DFT results

With r2SCAN+rVV10//rev-vdW-DF2, we obtain for the reaction CCCH2O* + O* → CCCHO* + OH* on the Cu(111) surface (remark: not checked against measurements) an energy change of the surface reaction, each species adsorbed on its own of -0.25 eV.
With r2SCAN+rVV10, we obtain for a vacuum-separated ZrO2 (112) slab containing 8 cation planes and constructed from the tetragonal structure (space group P42/nmc) (indexed with a = 3.6 Å, b = 3.6 Å, c = 5.2 Å, coverage of 3 NH3 per 37 Å² on each surface) (remark: not checked against measurements; it may have no barrier to the lower form; only metastable) an average bond length in cation layer 1 from the surface (averaged over both surfaces) of 2.140 Å, an average bond length in cation layer 2 from the surface (averaged over both surfaces) of 2.154 Å, an average bond length in cation layer 3 from the surface (averaged over both surfaces) of 2.165 Å and an average bond length in cation layer 4 from the surface (averaged over both surfaces) of 2.153 Å.
Calculations on the gas-phase ion-pair formation e⁻ + Y(OMe)2 → Y(OMe)⁺ + OCH3⁻ + e⁻ with r2SCAN-D4//ωB97X-D3(BJ) (remark: not checked against measurements) yield a 0 K thermochemical limit for the reaction of 8.88 eV.
Calculations on a (001)-oriented SrTiO3/BaTiO3 perovskite superlattice (1 and 3 cation planes in turn, stress-free, space group Cm, pseudocubic axes a ≤ b) with GGA-PBEsol (remark: the same calculation in PBEsol on the r2SCAN+rVV10 structure missed its lab check) yield an electronic contribution to the permittivity along a of 6.06, a clamped-ion permittivity along the b axis of 6.06 and a clamped-ion dielectric constant in the c direction of 6.05.
With rev-vdW-DF2//r2SCAN+rVV10, we obtain for the reaction C4H12NSi* + H2 → C4H13NSi + H* at a full inhibitor layer of bis(dimethylamino)dimethylsilane (bound by SiMe2(NMe2)2 + H* → SiC4H12N* + C2H7N; 1.7 per nm²) on amorphous HfO2 with 6.7 OH per nm² (1.19 nm² cell) (remark: r2SCAN+rVV10 missed its lab check on layers' densities and losses; from a constrained structure, not a true saddle; one patch of a glass that a learned potential made) an activation energy from the adsorbed state of 2.63 eV and a transition-state energy referenced to the reactants at infinite separation of 2.56 eV.
Calculations on a single H2O molecule on suspended graphene with a one-ring hexavacancy whose 6 edge carbons are substituted by oxygen with RPBE-D3(0) on r2SCAN+rVV10 geometries (remark: r2SCAN+rVV10 missed its lab check on the few such cases measured; partly strain, at r2SCAN+rVV10's lattice constant) yield an E_TS − E_sheet − E_gas for permeation of 0.098 eV and a translocation barrier measured from the physisorption minimum of 0.375 eV.
Calculations on w-Al0.75Sc0.25N with Mg at 18.8% of the metal sites and charge-balancing vacancies at 6.25% of the N sites (fully relaxed, single Al27Sc12Mg9N45 SQS) with r²SCAN yield a longitudinal bulk acoustic wave velocity along the c axis, open circuit of 7.43 km s⁻¹.
With a collision-limit estimate on ωB97M-V//PBE0-D3(BJ), we obtain for the gas-phase reaction Pt(CO)3(PF3) → Pt(CO)2(PF3) + CO (remark: not checked against measurements) a maximum possible log10 k∞ at 200 °C, k∞ in s⁻¹ of 12.4.